{"compound": "Pt4Fe4Ga", "space_group": "I4/mmm", "method": "MACE-MPA-0 (machine-learned potential)", "stiffness matrix element C44 [GPa]": 108.2, "Poisson's ratio (Voigt–Reuss–Hill average)": 0.336, "polycrystalline longitudinal sound velocity [km/s]": 4.652, "transverse wave speed c_T in a polycrystalline solid [km/s]": 2.312, "θ_D from elastic constants [K]": 319.9}
{"compound": "SnWO5 (tin tungsten oxide)", "space_group": "C2, monoclinic", "system": "+3% axial strain in the [010] direction", "method": "optPBE-vdW", "conduction-band effective mass [mₑ]": 1.35}
{"compound": "TiNb3CN3", "space_group": "P3m1", "system": "+1.6% biaxial strain in the (0001) plane", "method": "PBEsol", "DOS near E_F (about ±0.2 eV) [states/eV per atom]": 0.422, "E_strained − E_unstrained [meV atom⁻¹]": 4.821, "mean in-plane stress σ_∥ (positive = tensile) [GPa]": 4.673}
{"compound": "CoRuCu10", "space_group": "Cm", "system": "Cm order", "method": "PBEsol", "unit cell dimension a [Å]": 4.967, "unit cell dimension b [Å]": 8.362, "c [Å]": 6.743, "volumetric mass density [g cm⁻³]": 9.591, "average distance from each atom to its closest neighbor [Å]": 2.479}
{"compound": "Tl2NiSnTe4 (thallium nickel tin telluride)", "space_group": "I-42m, tetragonal", "method": "r2SCAN", "average volume per atom [Å3/atom]": 32}
{"compound": "Sc2TiNbGe2", "space_group": "P-4m2", "method": "OFR2", "DOS near E_F (about ±0.2 eV) [states/eV per atom]": 0.772}
{"compound": "CsCaP (cesium calcium phosphide)", "space_group": "P4/nmm, tetragonal", "method": "HSE06", "unit cell dimension a [Å]": 5.093, "c [Å]": 8.106, "volumetric mass density [g cm⁻³]": 3.222, "average distance from each atom to its closest neighbor [Å]": 3.164}
{"compound": "BaMgCu5P2 (barium magnesium copper phosphide)", "space_group": "P4/mmm, tetragonal", "method": "PBEsol", "volumetric mass density [g cm⁻³]": 6.145, "average distance from each atom to its closest neighbor [Å]": 2.471, "unit cell dimension a [Å]": 4.012, "c [Å]": 9.086, "average distance from the Cu site to its first coordination shell [Å]": 2.544}